Computed values

tetragonal Na₃Li₃OS₂ (No. 119) by r2SCANh -> net spin moment 0.00 Bohr magnetons per atom
Sc2Fe3Si (P63/mmc) by r2SCAN -> net spin moment 0.00 Bohr magnetons per atom
tetragonal CrB₂O₄ (No. 82) by r2SCAN+U (remark: the magnetic order is undecided) -> net spin moment 0.57 Bohr magnetons per atom
rhombohedral Ba₂EuTaO₆ (No. 148) by r2SCAN -> net spin moment 0.00 Bohr magnetons per atom
rhombohedral NaCuCl₂ (No. 166) by r2SCAN+rVV10 -> net spin moment 0.00 Bohr magnetons per atom
Ba2La2Cu2ZnSiO10 (Fmm2) by r2SCAN -> net spin moment 0.00 Bohr magnetons per atom
orthorhombic Na₂PdS₂ (No. 36) by r2SCANh -> net spin moment 0.00 Bohr magnetons per atom
rhombohedral Li₃Mn₄O₈ (No. 166) by r2SCAN+U -> net spin moment 0.60 Bohr magnetons per atom